Computed values

CHOH adsorbed on Mo(110) with an Cl precoverage of 8.9 nm⁻², 1.12 nm² cell / rev-vdW-DF2 / shortest C–Mo bond length between adsorbate and surface: 2.20 Å / shortest H–Mo bond length between adsorbate and surface: 1.85 Å / C–H bond length in the adsorbate: 1.20 Å / C–O bond length in the adsorbate: 1.39 Å / O–H bond length in the adsorbate: 0.98 Å